{"compound": "isolated neutral Co–Tc atom pair", "system": "lowest-energy electronic solution found", "method": "scalar-relativistic r2SCAN", "HOMO energy at 2 Å [eV]": -4.47}
{"compound": "GaSb", "space_group": "F-43m", "system": "interstitial sodium at a coherent (111) twin boundary, twinned by rotation, not reflection, net charge +1", "method": "DFT (r2SCAN)", "remark": "not checked against measurements", "minimum segregation energy over sites in the planar fault, for the side of the polar fault on which the defect has the lower energy, negative if bound to the fault [eV]": -0.234}
{"compound": "bare (0001) face of ruthenium", "system": "reaction CoCp(CO)2 → C7H4CoO2* + H* (by C-H scission; CoCp(CO)2 = dicarbonyl(cyclopentadienyl)cobalt), 1.01 nm² surface unit cell, gas-phase pressure of 10 Pa", "method": "transition-state theory on rev-vdW-DF2//r2SCAN+rVV10", "remark": "this method missed its lab check on sticking probabilities; a lower path may exist; with estimated vibrations", "log10 k_fwd (k_fwd in s⁻¹, adsorbed reactant) at 250 °C": 8.0}
{"compound": "Si(111), with one H on each top Si atom", "system": "etch step (*Si)GeCl3 + HCl(g) → *SiH + GeCl4(g) (HCl breaking the last Ge-Si back bond), 1.15 nm² cell", "method": "RPBE//r2SCAN+rVV10", "remark": "not checked against measurements", "pre-reaction adsorption energy (negative = favorable) [eV]": 0.04, "overall reaction energy (isolated reactants to isolated products) [eV]": -0.32, "energy of the adsorbed products relative to the separated reactants [eV]": -0.15, "desorption energy of the gas-phase product [eV]": -0.17}